Task: estimate the HSE06-D3(BJ)//r²SCAN+rVV10 result for the reaction C6H6N* + H2O → aniline + OH* at a full inhibitor layer of aniline (bound by aniline + OH* → C6H6N* + H2O; 2.7 per nm²) on amorphous TiO2 with 4.1×10¹⁴ OH/cm² (cell footprint 1.46 nm²) (remark: r2SCAN+rVV10 missed its lab check on layers' densities and losses; one patch of a glass that a learned potential made).
Answer: reaction energy (from the separated reactants to the adsorbed products) -0.96 eV, reaction energy (from the separated reactants to the separated products) 0.00 eV and desorption energy of the gaseous product 0.97 eV

Q: What does rev-vdW-DF2 give for the surface reaction CH3N(CH2)CH2O_ads → CH3N(CH2)CHO_ads + H_ads on single-crystal Cu(111) (remark: not checked against measurements)?
A: The reaction energy (each species adsorbed separately) is -0.18 eV.

Q: What does r²SCAN+rVV10//rev-vdW-DF2 give for the reaction MoCp2Cl* → MoCpCl* + (Cp)* on Mo(110) (remark: this method puts whole depositions too far uphill)?
A: The reaction energy (each species adsorbed separately) is -0.45 eV.

Q: What does RPBE//rev-vdW-DF2 give for N2H4(ads) → 2 NH2(ads) on Ru(0001) with 11.8 preadsorbed O atoms per nm² (periodic surface cell of 1.02 square nanometres) (remark: not checked against measurements)?
A: The reaction energy (each species adsorbed separately) is -0.52 eV.

Q: What does HSE06-D3(BJ)//r²SCAN+rVV10 give for the reaction Ru(acac)2(CO)2 → Ru(acac)2(CO)* + CO (Ru(acac)2(CO)2 = bis(acetylacetonato)dicarbonylruthenium) at a full inhibitor layer of acetic acid (bound by AcOH + OH* → C2H3O2* + H2O; 3.4 per nm²) on amorphous SiO2 with 4.1 OH per nm² (1.45 nm² cell) (remark: not checked against measurements; one patch of a glass that a learned potential made; the slab has a lower form)?
A: The reaction energy (from the separated reactants to the adsorbed products) is 1.03 eV.

Q: What does optB88-vdW//rev-vdW-DF2 give for the reaction RuI* → Ru* + I* on Ru/Si-terminated CsCl-type RuSi(110) (remark: this method puts whole depositions too far uphill)?
A: The reaction energy (each species adsorbed separately) is 0.38 eV.

Task: estimate the HSE06-D3(BJ)//r²SCAN+rVV10 result for the reaction O-H* + HfCpCl3 → O-HfCl3* + CpH (HfCpCl3 = trichloro(cyclopentadienyl)hafnium) at a full inhibitor layer of bis(dimethylamino)dimethylsilane (bound by SiMe2(NMe2)2 + H* → SiC4H12N* + C2H7N; 1.7 per nm²), less one molecule per cell, on amorphous HfO2 with 6.7×10¹⁴ OH/cm² (cell footprint 1.19 nm²) (remark: not checked against measurements; includes a rearrangement of the surface; one patch of a glass that a learned potential made; other bonds change too).
Answer: reaction energy (from the separated reactants to the adsorbed products) -1.85 eV

Q: What does RPBE//rev-vdW-DF2 give for the reaction Ti(HI)N* → TiN* + HI* on N/Ti-terminated TiN(100) (remark: this method puts whole depositions too far uphill)?
A: The reaction energy (each species adsorbed separately) is 0.50 eV.

Task: estimate the r²SCAN+rVV10//rev-vdW-DF2 result for loss of one H from BHOC(CF3)(CHC(CF3)(O))* to form BOC(CF3)(CHC(CF3)(O))* and H* on iridium (111) (remark: not checked against measurements).
Answer: reaction energy (each species adsorbed separately) -0.73 eV

Q: What does RPBE//r²SCAN+rVV10 give for the etch step (*Si)2SiF2 + F(g) → (*Si)SiF3 + *Si• (F• breaking the Si-Si back bond; once the site has reacted with 1 F2) on mono-F-terminated Si(111), one F per top-layer Si (simulation cell with a 1.15 nm² cross-section parallel to the surface) (remark: not checked against measurements; an adsorbed atom starts beneath the surface; the path was followed in a higher electronic state)?
A: The reaction energy (from the separated reactants to the product) is -3.97 eV.

Task: estimate the r²SCAN+rVV10//rev-vdW-DF2 result for the elementary step Al(CH3CH(CH2)CH3)2* + CuCl* → Al(CH3CH(CH2)CH3)2Cl* + Cu* on the Al termination of θ-CuAl2(001) (remark: this method puts whole depositions too far uphill; the surface itself rearranges).
Answer: reaction energy (each species adsorbed separately) -0.49 eV

Q: What does r²SCAN+rVV10 give for the reaction HCOOH → O2CH* + H* (by O-H scission) on bare W(110) slab (cell footprint 1.13 nm²) (remark: not checked against measurements)?
A: The reaction energy (from the separated reactants to the adsorbed products) is -3.17 eV.

Q: What does rev-vdW-DF2//r²SCAN+rVV10 give for the ligand transfer F* + BCl3 → Cl* + BFCl2, which hands Cl to the added Al atom (originally bonded to 5 F; already with 2 Cl in place of as many F) on alpha-AlF3 (01-12) slab with one surplus AlF3 formula unit on the surface (simulation cell with a 1.92 nm² cross-section parallel to the surface) (remark: not checked against measurements; a state may be metastable)?
A: The reaction energy (from the separated reactants to the separated products, in the surface's lowest form found) is -0.16 eV.

Task: estimate the r²SCAN+rVV10 result for the etch step Cl2(g) → Cl (on a further Si) + Cl (on a further Si), with the surface's Ge-Si and Ge-Si parted (the first reaction of Cl2 near the Ge-Ge back bond of (*Ge)2(*SiH)GeH) on Si0.5Ge0.5(100) 2×1 with a single H bonded to each dimer atom (simulation cell with a 1.22 nm² cross-section parallel to the surface) (remark: not checked against measurements; one random arrangement of the alloy; the path was followed in a higher electronic state).
Answer: reaction energy (from the separated reactants to the product) -1.36 eV

Task: estimate the r²SCAN+rVV10//rev-vdW-DF2 result for the dissociation of adsorbed HfNCl3 into adsorbed HfNCl2 and Cl on the Hf/N-terminated HfN(100) surface (remark: this method puts whole depositions too far uphill; the program warned about an electronic state).
Answer: reaction energy (each species adsorbed separately) 0.43 eV

Task: estimate the rev-vdW-DF2 result for scission of a ring bond in cyclo[C(CHC)CCCHCH]*, yielding CCHCHC(C)CHC*, on Rh(211) (remark: not checked against measurements).
Answer: reaction energy (each species adsorbed separately) -0.38 eV

Q: What does rev-vdW-DF2 give for the reaction TiI2* → TiI* + I* on Si/Ti-terminated C54-TiSi2(131) (axes a < b < c) (remark: this method puts whole depositions too far uphill)?
A: The reaction energy (each species adsorbed separately) is 0.66 eV.

Q: What does HSE06-D3(BJ)//r²SCAN+rVV10 give for the reaction N-H* + Ru(EtCp)2 → N-Ru(EtCp)* + EtCpH (Ru(EtCp)2 = bis(ethylcyclopentadienyl)ruthenium) at a full inhibitor layer of butylamine (bound by BuNH2 → C4H11N*; 1.7 per nm²) on a-Si3N4 with 4.3 NH2/nm² and 4.3 NH/nm² (cell footprint 1.16 nm²) (remark: not checked against measurements; its edge-sharing tetrahedra may be unusually reactive; one patch of a glass that a learned potential made; the slab has a lower form)?
A: The reaction energy (from the separated reactants to the adsorbed products) is 1.11 eV and the reaction energy (from the separated reactants to the separated products) is 1.91 eV.

Task: estimate the RPBE//rev-vdW-DF2 result for the reaction Si2Cl6* → SiCl2SiCl3* + Cl* on Si-terminated Mo3Si(110) (remark: not checked against measurements).
Answer: reaction energy (each species adsorbed separately) -1.27 eV

Task: estimate the rev-vdW-DF2 result for the reaction Sc(CH3NCH2)(N(CH3)2)2* → Sc(N(CH3)2)2* + CH3NCH2* on Al/Sc-terminated Al3Sc(111) (remark: this method puts whole depositions too far uphill).
Answer: reaction energy (each species adsorbed separately) -0.26 eV

Q: What does r²SCAN+rVV10 give for the reaction Al-O + HBr → Al-Br + H-O of one molecule with one Al-O bond in Al2O3 (amorphous) (reaction at one typical 1.91 Å bond, where the attacked Al has 5 O ligands and the departing O binds 4 Al at 91°, 92° and 156° to that bond) (remark: this method missed its lab check on reaction energies; a learned potential made the glass; other bonds change too; the search is unsure in glasses with a metal; the molecule falls apart with no barrier; the attacked bond doesn't fully break)?
A: The reaction energy (from the free gas and the empty glass, negative if favourable) is 3.04 eV.

Task: estimate the optB88-vdW//r²SCAN+rVV10 result for the reaction O-[C4H12NSi]* + MoO2Cl2 → O-MoOCl2(O[C4H12NSi])* at a full inhibitor layer of bis(dimethylamino)dimethylsilane (bound by SiMe2(NMe2)2 + H* → SiC4H12N* + C2H7N; 2.3 per nm²) on hydroxylated monoclinic ZrO2(-111) with 4.5 bridging OH nm⁻² (cell footprint 1.33 nm²) (remark: not checked against measurements; the reference layer relaxed to a lower form).
Answer: reaction energy (from the separated reactants to the adsorbed products) 0.18 eV

Task: estimate the r²SCAN+rVV10//rev-vdW-DF2 result for the reaction Co(EtCp)* → Co(cyclo[C(CHCH3)CHCHCHCH])* + H* on Co(0001) (remark: this method puts whole depositions too far uphill).
Answer: reaction energy (each species adsorbed separately) 0.09 eV

Q: What does rev-vdW-DF2 give for the Langmuir–Hinshelwood step Ti(C2H5)I3* + H* → TiI3* + C2H6* on the Al-terminated (110) face of γ-TiAl (remark: this method puts whole depositions too far uphill)?
A: The reaction energy (each species adsorbed separately) is -0.03 eV.

Q: What does r²SCAN+rVV10//rev-vdW-DF2 give for MoO2(NH3)* → MoO(NH2)(OH)* on the Mo/N-terminated β-Mo2N(001) surface (remark: this method puts whole depositions too far uphill)?
A: The reaction energy (each species adsorbed separately) is 0.22 eV.

Task: estimate the rev-vdW-DF2 result for dissociation of adsorbed SiH3Cl into SiH2Cl* and H* on Si-terminated CoSi2(111) (remark: not checked against measurements).
Answer: reaction energy (each species adsorbed separately) -1.05 eV

Q: What does r²SCAN+rVV10//rev-vdW-DF2 give for *SiBrCl → *SiBr + *Cl on t-WSi2(112) (tetragonal phase, Si-terminated) (remark: not checked against measurements)?
A: The reaction energy (each species adsorbed separately) is -0.32 eV.

Q: What does r²SCAN+rVV10 give for the reaction Si-CH3 + CH3OH → Si-OCH3 + CH4 of one molecule with one Si-CH3 bond in amorphous SiCN:H with a hydrogen content of 39 at.% (simulation cell Si36N22C28H54) (min. found across such bonds) (remark: this method missed its lab check on reaction energies; the glass is a bond-switching model)?
A: The reaction energy (from the free gas and the empty glass, with the by-product removed to the gas, negative if favourable) is -1.56 eV.

Task: estimate the rev-vdW-DF2//r²SCAN+rVV10 result for the reaction H* + H* → H2(g) (recombinative desorption) at neighbouring atoms of two dimers in one row (Ge-H and Ge-H) on otherwise clean Ge(001)-2×1, with one C atom as the first atom's partner in its dimer (2.56 nm² cell) (remark: not checked against measurements; a structure isn't fully relaxed; its electronic state is in doubt).
Answer: reaction energy (to the adsorbed products, before desorption) 0.98 eV

Q: What does r²SCAN on r²SCAN+rVV10 geometries give for the reaction Si-Si + HF → Si-F + H-Si of one molecule with one Si-Si bond in hydrogenated amorphous silicon carbide (SiC:H) with 42% H (modelled as Si40C44H60) (at one 2.49 Å bond picked for a low product, with the attacked Si bonded to 1 H, 2 C and 1 Si, and the leaving Si to 3 C and 1 Si at angles of 98°, 107° and 135° to the bond) (remark: the same calculation in r2SCAN+rVV10 missed its lab check on reaction energies; the glass is a bond-switching model)?
A: The reaction energy (from the free gas and the empty glass, negative if favourable) is -2.04 eV.

Q: What does RPBE//rev-vdW-DF2 give for CH3N* + CH* formation from CH3NCH* on the (210) plane of TiSi with a terminating Si layer (unit cell edges b < c < a) (remark: not checked against measurements)?
A: The reaction energy (each species adsorbed separately) is -0.77 eV.

Q: What does rev-vdW-DF2 give for the reaction NH3* + F* → NH2* + HF* on Al/Ni-terminated NiAl(110) (remark: not checked against measurements)?
A: The reaction energy (each species adsorbed separately) is 1.19 eV.